[r2SCAN+rVV10] SrCa15Bi32O64 (space group C2/m): density ρ = 7.33 g/cm^3, energy above the lowest-energy combination of other phases = 28 meV per atom, crystal binding energy relative to isolated atoms = 4.56 eV per atom
[r2SCAN] Zn(N3)2 (space group No. 5): formation energy from the elements = 0.4 eV per atom [observed: Zn(N3)2 (phase not stated): formation enthalpy = 52 kcal/mol (298.15 K)]
[r2SCAN] Ge2Se3 (space group No. 166): shear modulus of elasticity = 10 GPa, E = 27 GPa [observed: Ge2Se3 (amorphous): shear modulus = 8.86 GPa (glass, listed for glass transition range)]
[r2SCAN0] Sc8TcSi7O28 (space group Cm) (remark: the magnetic order is undecided): net spin moment = 0.0 μ_B/atom
[derived from HSE06, and from the study of doping limits (r2SCAN+rVV10, against HSE06's band edges)] Sc2TeSe2 (space group No. 71): energy difference between the n-type and p-type doping limits = 1.59 eV
[r2SCAN] Mg2Hg (space group No. 62): net spin moment = 0.0 μ_B/atom
[r2SCAN+rVV10] (010)-oriented K3ScSb2 surface (space group No. 72): VBM depth below vacuum = 2.4 eV
[r2SCAN+U] (001)-oriented BaV4O8 surface (space group No. 12): adsorption energy E_ads of H2O on a surface metal or metalloid cation = -1.24 eV, adsorption energy E_ads of CO on a surface metal or metalloid cation = -0.31 eV, ΔΔE_ads(CO − H2O) at a metal/metalloid ion site = 0.93 eV